Calculated properties

Q: What does PBE give for the (100) surface of IrSbTe (Pca21) (16.0 Å film) (remark: doubtful: it includes the strain energy of another functional's geometry)?
A: The surface formation energy is 0.99 J/m².

Task: estimate the rigid-ion Morse (force field) result for the zircon-type ZrSiO4(110) surface (4.7 Å film).
Answer: surface formation energy 2.25 J/m²